First-principles data

Within DD-PBE0 on HSE06 geometries, a complex of Al replacing In and Mg replacing In (Al_In–Mg_In) in c-In2O3 (charge 0, spin 1/2, on the In site with 6 O at a mean 2.18 Å and the In site with 6 O at a mean 2.19 Å, about C1 symmetry, nucleus: In with 6 O at 2.10 to 2.26 Å, 3.93 Å from the atom with the most spin) (remark: a lower, rearranged state exists; the isotropic part lacks core polarization) is found to have an isotropic ¹¹⁵In hyperfine coupling a of -30.9 MHz and an axial ¹¹⁵In hyperfine coupling b (A∥ = a + 2b) of 0.24 MHz. Within r²SCAN on HSE06 geometries, In replacing Sn (In_Sn) in rutile O2Sn (charge 0, spin 1/2, about Cs symmetry, nucleus: In with 6 O at 2.09 to 2.29 Å, part of the defect, 2.29 Å from the atom with the most spin) (remark: the isotropic part lacks core polarization) is found to have an isotropic ¹¹⁵In hyperfine coupling a of -52.1 MHz and an axial ¹¹⁵In hyperfine coupling b (A∥ = a + 2b) of -1.54 MHz. Within r²SCAN on HSE06 geometries, interstitial H in zinc-blende InP in F-43m (charge 0, spin 1/2, about C3v symmetry, nucleus: In with 3 P at 2.58 Å, with the most spin) (remark: this charge is never the stable one; the isotropic part lacks core polarization; in a test radical the isotropic part was over 25% off the all-electron value) is found to have an isotropic ¹¹⁵In hyperfine coupling a of 3518 MHz and an axial ¹¹⁵In hyperfine coupling b (A∥ = a + 2b) of 109 MHz. A complex of Ag replacing Zn and In replacing Zn (Ag_Zn–In_Zn) in wurtzite OZn (charge +1, spin 1/2, about C1 symmetry, nucleus: In with 4 O at 2.01 to 2.06 Å, part of the defect, 3.55 Å from the atom with the most spin) was studied in HSE06 (remark: rough, as it's sensitive to the k-mesh; the isotropic part lacks core polarization), where its isotropic ¹¹⁵In hyperfine coupling a equals -4.12 MHz and its axial ¹¹⁵In hyperfine coupling b (A∥ = a + 2b) equals -0.25 MHz. Within PBEsol on HSE06 geometries, a complex of In replacing Hf and Ta replacing Hf (In_Hf–Ta_Hf) in monoclinic HfO2 in No. 14 (charge -1, spin 1/2, about C1 symmetry, nucleus: In with 7 O at 2.11 to 2.41 Å, part of the defect, 3.27 Å from the atom with the most spin) (remark: the isotropic part lacks core polarization) is found to have an isotropic ¹¹⁵In hyperfine coupling a of 394 MHz and an axial ¹¹⁵In hyperfine coupling b (A∥ = a + 2b) of 0.81 MHz. Within DD-PBE0 on HSE06 geometries, a complex of N replacing O and an In vacancy (N_O–V_In) in GaInO4Zn in No. 10 (Ga and Zn ordered in rows, charge +1, spin 1/2, on the In site with 6 O at a mean 2.19 Å and the O site with 1 Ga and 3 In at a mean 2.15 Å, about C1 symmetry, nucleus: In with 6 O at 2.13 to 2.42 Å, 2.84 Å from the atom with the most spin) (remark: the isotropic part lacks core polarization) is found to have an isotropic ¹¹⁵In hyperfine coupling a of 18.7 MHz and an axial ¹¹⁵In hyperfine coupling b (A∥ = a + 2b) of 1.92 MHz.